Computed values

- densified amorphous SiO2, one CH4 molecule, at one cell's bottleneck, in a ring of 7 Si and 7 O atoms, centred 1.84 Å from the nearest atom of the undisturbed glass, closest contact H to O 1.82 Å, at the transition state: r2SCAN+rVV10 (remark: the glass is a bond-switching model) highest harmonic vibrational wavenumber of the guest in the rigid glass 3390 1/cm, ω_harm of the guest (2nd highest mode, fixed host) 3270 1/cm, harmonic vibrational frequency of the guest's 3rd highest mode with the glass atoms frozen 3250 1/cm, 4th largest harmonic wavenumber of the guest species with the host immobilized 3130 1/cm, 5th largest harmonic wavenumber of the guest species with the host immobilized 1600 1/cm, 6th largest harmonic wavenumber of the guest species with the host immobilized 1590 1/cm